{"compound": "rhombohedral lithium niobium sulfide (LiNbS3)", "space_group": "R-3, No. 148", "system": "(11-20) surface, 6.1 Å film", "method": "HSE06@PBE", "electron affinity χ [eV]": 4.9}
{"compound": "chalcopyrite MgSiAs2(110)", "system": "8.4 Å film", "method": "r2SCAN", "electron affinity χ [eV]": 4.3}
{"compound": "ordered Bi2Se0.5Te2.5", "system": "neutral missing tellurium atom (site 2 of 3) in a sheet, 20-atom cell", "method": "r2SCAN", "remark": "doubtful", "electron affinity χ [eV]": 4.4}
{"compound": "tetragonal BiOCl", "space_group": "P4/nmm, No. 129", "system": "atomically thin sheet, 2 layers", "method": "PBE+D3(BJ)", "electron affinity χ [eV]": 4.8}